Computed values

DFT-r2SCAN run on Hg3Se4Sn2Te [No. 160] (remark: doubtful) finished: density of states within about 0.2 eV of the Fermi level = 0.336 states/eV per atom
DFT-HSE06 run on AgGaSe2 [No. 166], keeping the AgInSe2 lattice finished: lowest optical phonon at the zone centre (negative if imaginary) = -39.75 cm⁻¹
DFT-r2SCAN run on CaCu2Pb2Sc [No. 164], (0001) biaxial strain, ε = +1.5% finished: strain normal to the (0001) plane = -2.659 %
HSE06+BSE run on Mg3O5Zn2 [No. 71], at p = 2 GPa finished: refractive index at 589 nm with excitons = 1.953